Simulation summary

aqueous [Ni(C6H4NO2)(H2O)4]⁺, octahedral, triplet, ligand bound by 1 carboxyl O and 1 ring N; ligand, in any protonation state: picolinate; ωB97M-V/SMD//B3LYP-D4 with no outer waters; Wiberg bond order from Ni to the ligand's carboxyl O 0.20; Wiberg bond order from Ni to the ligand's ring N 0.22; Wiberg bond order from Ni to water 0.15